Computed values

## ZnSr₂O₃(001) surface (C2/c, No. 15), 11.8 Å thick layer
rigid-ion Morse (force field) results
E_surf: 0.95 J m-2

## Pb₂SrTe₃ (P3̄m1, No. 164)
HSE results
theoretical min. direct gap: 1.714 eV

## TlFr₄F₅ (I4, No. 79), neutral Fr on the Tl site (Fr_{Tl}), 40-atom supercell, elemental reference states
PET-MAD-S 1.6 (machine-learned potential) results
energy of formation: -1.04 eV

## CoFCl, neutral Co vacancy (V_{Co}) in a sheet, calculated in a cell of 36 atoms
HSE results
remark: doubtful
ionisation energy: 7.20 eV

## Ga₆PAs₅ (P31m, No. 157), neutral As vacancy (V_{As}) (site 1 of 2), 36-atom supercell, elemental reference states
r²SCAN results
remark: doubtful
energy of formation: 3.46 eV

## Lu₂GeSiO₇ (Cm, No. 8), neutral interstitial Cu (Cuᵢ), calculated in a cell of 33 atoms
r2SCAN+rVV10 results
remark: doubtful
theoretical widest band gap in the vicinity of the Fermi level: 1.127 eV

## InNi₂Zr₂(110) surface (Cmmm, No. 65), 11.3 Å thick layer
r²SCAN results
theoretical energy band gap: 0.00 eV

## HfCs₂Cl₄Br₂ (C2/m, No. 12)
PET-MAD-S 1.6 (machine-learned potential) results
volume per atom: 32.6 Å³ per atom

## InTlF₃(100) surface (I4/mmm, No. 139), 8.6 Å thick layer
HSEsol results
theoretical min. direct gap: 3.902 eV

## Cr3MnO8 (Cm)
r²SCAN results
enthalpy of formation: -2.02 eV atom⁻¹

## AlAuLa(100) surface (Imm2, No. 44), 6.9 Å thick layer
r²SCAN results
workfunction: 3.44 eV

## Sr₆SeTe₅ (C2/m, No. 12)
GGA-PBEsol results
direction-averaged hole mass mh (harmonic mean): 0.338 m_e

## W₈Ta₂Ti(001) surface (C2/m, No. 12), 13.7 Å thick layer
HSE results
workfunction: 3.92 eV

## GaFeKH₆ (C2, No. 5)
r²SCAN results
cell length a: 4.297 Å
cell parameter along the b axis: 7.441 Å
calculated density: 3.016 g/cc
average nearest-neighbor distance: 1.706 Å

## Pt₃Te₂ (R32, No. 155)
HSE results
remark: doubtful: it includes the strain energy of another functional's geometry
enthalpy of formation: -0.40 eV atom⁻¹

## Al₂CuAu₆(001) surface (Fmmm, No. 69), 12.4 Å thick layer
PET-OMat-S (machine-learned potential) results
E_surf: 0.89 J m-2